Compound, Theory, C-H bond length in the transition state (breaking bond) [Å], d(H–O) at the transition state for the incipient bond [Å], "Magnitude of the imaginary vibrational wavenumber at the saddle point, slab kept rigid [cm⁻¹]", net charge on the adsorbate at the saddle point (Bader partitioning) [e], ΔZPE‡ (forward) [eV]
the reaction CCC(CH3)CO* + O* → CCC(CH2)CO* + OH* on Ru(10-15), rev-vdW-DF2, 1.45, 1.32, 1573, -2.04, -0.16